Computed values

La3InTe6 (Cmc21)
functional: r²SCAN+rVV10
ε(0): 14

tetragonal dysprosium niobate
functional: PBE0
ε(0): 18
observed: DyNbO4 (C2/c): static permittivity = 17.8 (ceramic, microwave frequency (GHz))

PKU-5 (Al4B6O15)
functional: r²SCAN0
ε(0): 5

nickel(II) orthosilicate spinel
functional: r²SCAN+U, with HSE06's ε∞
ε(0): 8
observed: Ni2SiO4 (olivine, Pnma): static permittivity = 7.04 (ceramic, microwave frequency, 95.7% dense, Hakki-Coleman resonator)

HgTeO3 (P-1)
functional: r²SCANh
ε(0): 17

SrIn2P2 (P63/mmc)
functional: DFT-HSE06
ε(0): 16

LuTa7O19 (P-6c2)
functional: r²SCANh
ε(0): 38

MnFeGaO4 (Imma)
functional: r²SCAN+U, with HSE06's ε∞
ε(0): 13

hexagonal YGaO3 (P63cm)
functional: r²SCANh
ε(0): 12

Sr2MnTiO5 (Ima2)
functional: r²SCAN+U, with HSE06's ε∞
ε(0): 38

NaO3 (sodium ozonide) (Imm2)
functional: r²SCAN, with HSE06's ε∞
ε(0): 4

Dy2Pt2O7 pyrochlore
functional: PBE0
ε(0): 14

SrSnGeO5 (P-1)
functional: DFT-r2SCAN
ε(0): 11

InGa3N4 (Cm)
functional: r²SCANh
ε(0): 10

scheelite-type hafnium germanate
functional: PBE0
ε(0): 16

SrZnO2 (strontium zinc oxide) (Pnma)
functional: DFT-r2SCAN
ε(0): 13